Calculated properties

Task: estimate the r2SCAN+rVV10 result for a 2-atom antimony nucleus on the clean distorted cubic TaN(100) surface (lowest total energy among the structures sampled, no cluster-surface reaction) (remark: this method missed its lab check; the slab's magnetism may be an artefact; a soft, vacancy-free slab, unlike the real crystal).
Answer: energy gain per atom on clustering of isolated adatoms (positive if clustering is favorable) 0.31 eV and E_(N−1) + E$_1$ − E$_N$ (adsorbed clusters and isolated adatom) 0.62 eV

Task: estimate the HSE06 hybrid DFT result for C on As's site next to a vacancy of B in cubic BAs (space group F-43m) (in its lowest form at each charge) (remark: not checked against measurements).
Answer: relaxation volume of the defect with charge -2, electron chemical potential at the VBM -12.6 Å3, relaxation volume ΔV$_{rel}$ of the -2 charge state, Fermi energy at the conduction band edge -10.5 Å3, lowest (most negative or least positive) strain derivative of the formation energy among defect orientations, (001) biaxial tension, charge state -2, Fermi level at the valence band maximum 149 meV/%, upper bound over defect orientations of the formation energy change per unit tensile biaxial strain in the (001) plane, charge -2, Fermi level at VBM 226 meV/%, rate of change of the formation energy with uniaxial-stress tensile strain along [110], q = -2, Fermi energy at the valence band edge, lowest value over orientations 32 meV/% and max ∂E$_{form}$/∂ε for [110] uniaxial stress, tension positive, maximum taken over orientations, charge state q = -2, ε$_F$ = VBM 189 meV/%

Task: estimate the harmonic transition-state theory on r2SCAN+rVV10//rev-vdW-DF2 result for cyclo[CCH$_2$CH$_2$CHCCH$_2$CHCH]* + O* → cyclo[CCH$_2$CHCHCCH$_2$CHCH]* + OH* on Rh(100) (remark: the same calculation in rev-vdW-DF2 missed its lab check on barriers).
Answer: log10 k$_{fwd}$ (s⁻¹ per site, unit coverages) at 200 °C 0.5, log10 k$_{fwd}$ (s⁻¹ per site, unit coverages) at 300 °C 2.6, log10 k$_{fwd}$ (s⁻¹ per site, unit coverages) at 400 °C 4.1 and 300 °C reverse rate constant per site at unit coverages, log10(k/s⁻¹) 0.7

Q: What does BEEF-vdW on rev-vdW-DF2 geometries give for an ordered monolayer of the carboxylic acid C13H26O2 (R-COOH → RCOO* + ½ H2, R = dodecyl) on clean β-Mo$_2$N(001) slab (packing density 5.54 molecules/nm², 1 per supercell) (remark: not checked against measurements; r2SCAN+rVV10's magnetism here may be an artefact; the uncoated surface has a lower, rebuilt form)?
A: The monolayer formation energy per molecule from the uncoated substrate and the vapor (negative values favorable) is -2.65 eV.

Q: What does DD-PBE0 on HSE06 geometries give for platinum replacing aluminum (Pt$_\text{Al}$) in 2H-AlN (charge 0, spin 3/2, about C3v symmetry, nucleus: Pt with 4 N at 2.09 to 2.10 Å, part of the defect and with the most spin) (remark: transition-metal guests' couplings missed their lab check; the orbital term is left out, and may be large)?
A: The axial hyperfine parameter b for platinum-195 (defined by A∥ = a + 2b) is -6.16 MHz.

Task: estimate the r2SCAN meta-GGA result for the lutetium–vacancy complex (Lu$_\text{Hf}$–V$_\text{O}$) in monoclinic HfO$_2$ (space group No. 14) (on O bonded to 3 Hf at 2.08 Å on average, magnetization 0 μB per cell at charge -1 and 1 μB per cell at charge -2) (remark: the pair isn't bound at some charges; one charge would lose its carrier to a band; such values missed their lab check).
Answer: ΔE$_{rel}$ at q = -1, initial geometry q = -2 0.74 eV, Huang-Rhys parameter for charge state -1, from the relaxed geometry of charge state -2 18, effective phonon energy ħΩ in charge state -1, along the -1/-2 configuration coordinate 32 meV and effective phonon energy ħΩ in charge state -2, along the -1/-2 configuration coordinate 29 meV

Q: What does ωB97M-V//r2SCAN+rVV10 give for the reaction (O)2AlEt* + H2O → (O)2Al(OH)* + C2H6 (co-reactant's ligand exchange; following O-H* + AlEt3 → O-AlEt2* + C2H6 and then O-H* + O-AlEt2* → (O)2AlEt* + C2H6; the grafted Al is bonded to two O and one OH of the surface) on hydroxylated α-Al2O3(0001), with 15.3 bridging OH per nm² (1.37 nm² cell) (remark: r2SCAN+rVV10 missed its lab check on barriers)?
A: The activation barrier from the adsorbed state is 1.21 eV, the relative energy of the transition state (zero = separated reactants) is 0.59 eV and the activation energy of the reverse reaction starting from the adsorbed products is 2.38 eV.

Task: estimate the r2SCAN on HSE06 geometries result for the gallium–chromium complex (Ga$_\text{Si}$–Cr$_\text{i}$) in Si-I (charge +1, spin 2, about Cs symmetry, nucleus: Si with 4 Si at 2.33 to 2.36 Å, 4.85 Å from the atom with the most spin, mean of 2 alike).
Answer: N↑ − N↓ in the atom's Voronoi cell 0.011 electrons

Task: estimate the HSE06 hybrid DFT result for the iron–vacancy complex (Fe$_\text{Ga}$–V$_\text{Ga}$) in wurtzite GaN (spin-polarized, total moment 2 μB at charge state 0 and 3 μB at charge state -1) (remark: the spin is unsure; may be a broken-symmetry spin state; the carrier changes its orbital on the way; such barriers missed their lab check, and real ones can be far lower).
Answer: Marcus barrier height for electron trapping at the defect with charge 0 0.90 eV and Marcus hole-capture barrier, q = -1 0.49 eV

Task: estimate the HSE06 hybrid DFT result for a potassium interstitial defect (K$_\text{i}$) in cubic InAl$_3$P$_4$ (space group No. 215) (ordered alloy).
Answer: shortest K–Al separation, defect charge +1 2.68 angstrom

Task: estimate the RPBE on r2SCAN geometries result for vacancy-assisted molybdenum migration in hexagonal NbSi$_2$ (space group No. 180) (on the Nb sublattice, in a pair with one Nb vacancy) (remark: not checked against measurements; an upper bound; activation energies built on it missed their lab check).
Answer: diffusion barrier along [001] 4.89 eV, upper bound on the barrier to 3D long-range migration, E$_m$ 4.97 eV and E$_{saddle}$,max (solute hops) − E$_{min}$ (solute–vacancy pair) 4.86 eV

Q: What does RPBE on r2SCAN geometries give for La migration by the vacancy mechanism in MoN (space group Pnma) (on Mo's site, paired with a vacancy of Mo, axes b < c < a) (remark: not checked against measurements; the perfect host can distort, which makes this less sure; a structure wasn't relaxed in its final electronic state)?
A: The binding energy of the solute–vacancy pair (positive values mean binding) is 1.52 eV.